With PBEsol, we obtain for trigonal As1 In3 Sb2 (space group P3m1) ((0001) biaxial strain, ε∥ = +1.5%, ε⊥ = 0) a density of states N(E) averaged over approximately EF ± 0.2 eV of 0.047 states/eV per atom, a strain energy of 4.827 meV per atom and an average of the two in-plane principal stresses (tension taken as positive) of 1.537 GPa.